Computed values

r²SCAN gives Na4Sb(PO4)3 (R32) an ion-clamped dielectric constant of 2.51. r²SCAN gives rhombohedral MgScAlO4 (R3m) an ion-clamped dielectric constant of 3.42, a frequency of the lowest-lying optical mode of 147 cm^-1, a highest phonon frequency at Γ with the non-analytical term correction of 809 cm^-1, a greatest of the three principal refractive indices of 1.88 and a maximum principal value of the scandium Born effective charge tensor of 4.18 e.